1. the gas-phase dissociative ionization e⁻ + SiH2(NMe2) → SiH2 + NMe2⁺ (rearranged) + 2 e⁻: CCSD(T)//ωB97X-D3(BJ) (remark: not checked against measurements) thermochemical threshold at 0 K 8.71 eV
2. gas-phase dissociative electron attachment e⁻ + MnCp(CO)(OH2) → Mn(CO)(OH2) + Cp⁻: PBE0-D3(BJ)//ωB97X-D3(BJ) (remark: not checked against measurements; a ground state's spin is unsure) thermochemical threshold at 0 K 1.73 eV